Q: What does PBE give for tungsten triselenide (P4/nmm, No. 129) (remark: doubtful)?
A: The atomic volume is 38.1 A^3/atom.

Task: estimate the GFN1-xTB (tight binding) result for GaAlP2 (P-4m2, No. 115) (-1.2% biaxial strain in the (110) plane).
Answer: atomic volume 21.7 A^3/atom